DFT results

According to HSE06 on r2SCAN geometries, an In atom (neighbours O at 2.02, 2.12, 2.12, 2.20 and 2.43 Å; nearest metal In at 3.02 Å; 5.57 Å from the defect) at an O vacancy holding one H (charge 0; as H on metal; the missing O was bonded to 1 In, 1 Ga and 1 Zn; nearest metals Zn at 1.4 Å, Ga at 2.0 Å, In at 3.0 Å, In at 3.2 Å and Ga at 3.3 Å) in a-InGaZnO$_4$ cooled at a rate of 270 × 10¹² K/s (remark: a learned potential made the glass; it may ionize in a larger cell; this form is never the stable one in HSE06) has a s-orbital spin population in the atom's PAW sphere of 0.002 electrons, a n$_p$↑ − n$_p$↓ within the atomic PAW sphere of 0.001 electrons and an atomic d spin population ρ$_d$ within the PAW radius of 0.000 electrons.